B1 indium monoarsenide, As-site Bi (Bi_As), 1/16 substitution by r²SCAN (remark: doubtful) -> density of states within about 0.4 eV of the Fermi energy 0.522 states/eV per atom
Hf2AgCu (No. 99), Ag-site Ni (Ni_Ag), 1/8 substitution by HSE03 -> density of states within about 0.4 eV of the Fermi energy 0.460 states/eV per atom
LaAg3In2 (No. 194) by GGA-PBEsol -> density of states within about 0.4 eV of the Fermi energy 0.387 states/eV per atom
Ni5Al2Ge (C2/m), Si substituting for Ge, 1 in 4 by r²SCAN -> density of states within about 0.4 eV of the Fermi energy 0.551 states/eV per atom
Hf2TaAu (No. 123), neutral Au antisite on the Ta site (Au_Ta), 32-atom simulation cell by vdW-DF3-opt1 -> density of states within about 0.4 eV of the Fermi energy 0.926 states/eV per atom
Pd4Te5S3 (P3m1) by r²SCAN -> density of states within about 0.4 eV of the Fermi energy 0.427 states/eV per atom
Sc8As3PTe3 (R-3m), neutral Sc vacancy (5-fold site), 30-atom cell by HSE12s (remark: doubtful: the average over energy may be far from the value at the Fermi level itself, and can even change the other way) -> density of states within about 0.4 eV of the Fermi energy 0.441 states/eV per atom
Ti3Ni4 (R-3), Pt substituting for Ni (8-fold site), 1 in 16 by HSE12s -> density of states within about 0.4 eV of the Fermi energy 0.528 states/eV per atom
La8Rh5Ag (No. 82) by HSE12s -> density of states within about 0.4 eV of the Fermi energy 0.505 states/eV per atom
Ca6In2O (No. 225), O-site N (N_O), 1/4 substitution by r²SCAN (remark: doubtful) -> density of states within about 0.4 eV of the Fermi energy 0.679 states/eV per atom
Sc4CoZnGa2 (R-3m) by DFT-LDA -> density of states within about 0.4 eV of the Fermi energy 0.662 states/eV per atom, spin polarisation of the electronic states near the Fermi level 1.13 %, maximum spin magnetic moment on a single atom 0.484 Bohr magnetons
MgTiPdIn (No. 99), In-site Ge (Ge_In), 1/8 substitution by r²SCAN -> density of states within about 0.4 eV of the Fermi energy 0.719 states/eV per atom